{"formula": "FeSbS", "sg": "P21/c", "xc": "r2SCAN", "remark": "doubtful: it includes the strain energy of another functional's geometry", "formation energy [eV/atom]": -0.26}
{"formula": "Na9CdAg17", "sg": "P-62m", "xc": "r2SCAN", "density of states within about 0.4 eV of the Fermi level [states/eV per atom]": 0.261}
{"formula": "MgO", "sg": "Fm-3m", "case": "(110) surface, 9.0 Å film", "xc": "LDA (VWN)", "remark": "doubtful: it includes the strain energy of another functional's geometry", "surface energy [J/m2]": 2.45, "experiment": "MgO (Fm-3m): mean surface energy = 1 J/m² (298 K)"}
{"formula": "TaSnSe4", "sg": "P2/m", "case": "isolated sheet, 1 monolayer", "xc": "PET-OMat-S (machine-learned potential)", "remark": "doubtful: it includes the strain energy of another functional's geometry", "formation energy [eV/atom]": -0.55}
{"formula": "GaAlN2", "sg": "P3m1", "xc": "SevenNet-0+D3(BJ) (machine-learned potential)", "shear modulus (Hill average) [GPa]": 100.1, "Young's modulus (Hill average) [GPa]": 256.4, "elastic constant C11 [GPa]": 345.4, "elastic constant C12 [GPa]": 150.8, "elastic constant C13 [GPa]": 106.4, "elastic constant C33 [GPa]": 338.2}
{"formula": "TaAs2(110) surface", "sg": "C2/m", "case": "film thickness 9.5 Å", "xc": "rSCAN", "work function [eV]": 5.25}
{"formula": "Ni2Pd2Pt2Si3", "sg": "Amm2", "xc": "PBE", "density [g/cm³]": 10.78, "mean distance to the nearest neighbour [Å]": 2.412, "lattice constant a [Å]": 3.415, "lattice constant b [Å]": 11.29, "lattice constant c [Å]": 6.428, "mean distance from Pd to its 4 nearest neighbours [Å]": 2.508}
{"formula": "TiIn3O6", "sg": "R3", "xc": "LDA", "density of states within about 0.4 eV of the Fermi level [states/eV per atom]": 0.281, "largest spin moment on one atom [μB]": 0.001}
{"formula": "Ta2GaC MAX phase", "sg": "P63/mmc", "case": "N substituting for C, 1 in 8", "xc": "WC", "remark": "doubtful: it includes the strain energy of another functional's geometry", "substitution energy [eV]": -0.82}
{"formula": "Ge2Si3(001) surface", "sg": "C2/m", "case": "16.0 Å slab, dangling bonds saturated with H", "xc": "HSE06@PBE", "calculated band gap [eV]": 1.50}
{"formula": "SnSiC2", "sg": "P3m1", "case": "neutral C vacancy (site 1 of 6), 36-atom cell", "xc": "r2SCAN", "remark": "doubtful: the moment doesn't fit the electron count, so bands are partly filled on this k-mesh", "net spin moment of the cell [μB]": 1.875, "largest spin moment on one atom [μB]": 0.201}
{"formula": "IrCoGeSi(100) surface", "sg": "P21", "case": "film thickness 9.2 Å", "xc": "PBEsol", "work function [eV]": 4.68}
{"formula": "Mo4SeS3Te4", "case": "W substituting for Mo (next to 2 S, 1 Se and 3 Te) in a sheet, 1 in 16", "xc": "PBEsol", "lattice constant a [Å]": 6.660, "height between the outermost atoms [Å]": 3.537, "mean distance from the doped site to its 6 nearest neighbours [Å]": 2.574, "change in area per atom [%]": 0.024}
{"formula": "CuHfZr", "sg": "C2/m", "xc": "r2SCAN", "remark": "doubtful: it includes the strain energy of another functional's geometry", "energy of mixing from CuZr2 and CuHf2 in the C2/m structure [meV/atom]": 6.664}
{"formula": "RuFe", "sg": "Pm-3m", "xc": "LDA (VWN)", "density of states within about 0.2 eV of the Fermi level [states/eV per atom]": 1.427, "mean Fermi velocity [10⁵ m/s]": 3.646, "spin polarisation near the Fermi level [%]": -21.48, "largest spin moment on one atom [μB]": 2.452}
{"formula": "Ga4SeS3", "sg": "Cm", "case": "isolated sheet, 1 monolayer", "xc": "HSE03", "remark": "doubtful", "ionization energy [eV]": 6.54}